Crystal & Symmetry & Case & Method & Remark & Result & observed \\
\hline
BN & No. 216 & under biaxial strain of -1.5% in the (111) plane & GGA-PBEsol & - & lattice constant a 3.574 Å; density ρ 3.610 g/cm³; mean NN distance 1.543 Å; minimum distance from N to its nearest neighbors 1.543 Å; distance from nitrogen to the furthest atom in its first coordination sphere 1.563 Å; strain along the (111) plane normal 0.249 % & unstrained BN (cubic (fcc), F-43m): a = 3.615 Å; unstrained BN (cubic, F-43m): density 3.5 g/cm³ (approximate) \\
YAlS3 & No. 167 & 2.5 GPa & r²SCAN & - & density ρ 3.720 g/cm³; mean NN distance 2.428 Å; smallest separation between any aluminum atom and another atom 2.372 Å & - \\
Ta3VSe8 & - & ultrathin sheet & GGA-PBE & - & work function Φ 4.8 eV & - \\
Al3B5Sb8 & No. 6 & - & PBE+D3(BJ) & - & electronic DOS in a window of about ±0.4 eV centered on the Fermi energy 0.229 states/eV per atom & - \\
K6TaNbSe16 & C2 & - & MACE-MPA-0 (machine-learned potential) & - & E_f -0.7 eV per atom & - \\
CsAgF3 & No. 140 & under biaxial strain of +0.8% in the (001) plane & CHGNet 0.3.0 (machine-learned potential) & - & strain-induced change in total energy 0.042 meV/atom; average in-plane stress (tensile positive) -0.058 GPa & - \\
Hf6CoNi3Si6 & No. 8 & - & PET-OMat-S (machine-learned potential) & - & bulk elastic modulus 166 GPa & - \\
TaAl2 & No. 65 & - & GGA-PBE & - & electronic DOS in a window of about ±0.2 eV centered on the Fermi energy 0.457 states/eV per atom & - \\
VGe3 & No. 223 & +0.8% strain applied along the [111] axis & GGA-PBEsol & - & V/N 16 Å^3/atom & - \\
MgSiN2 & P-6m2 & - & GGA-PBE & - & V/N 10 Å^3/atom & - \\
InAlN2 & No. 31 & - & LAK & - & computed smallest valence-to-conduction band gap at the same k-point 1.691 eV & Al0.5In0.5N (alloy, wurtzite, P63mc): optical gap 2.56 eV (film, sputtered on sapphire, degenerate n-type 10^20-10^21 cm-3, Burstein-Moss shifted) \\
PtNiGeSi & No. 4 & - & r²SCAN & doubtful: it includes the strain energy of another functional's geometry & E_f -0.2 eV per atom & - \\